Computed values

Crystal  Case  Method  Remark  Core-level Cu 2p3/2 binding energy (from the Fermi level, calibrated to one measured line) [eV]  Core-level Cu 2p3/2 binding-energy shift (relative to the substrate's own line) [eV]  Initial-state part of the Cu 2p3/2 shift (relative to the substrate's own line) [eV]  Final-state (screening) part of the Cu 2p3/2 shift (relative to the substrate's own line) [eV]
pristine Cu(111)  surface Cu atom (bonded to 9 Cu, and to O of the adsorbate; 0.1 Å above the adsorbate-free surface's top heavy atom) beside intact adsorbed BuOH, adsorbate coverage of 1.14 per nm²  r2SCAN ΔSCF on r2SCAN+rVV10 geometries  its lab check passed, but had no case like this  932.43  -0.37  -0.38  0.01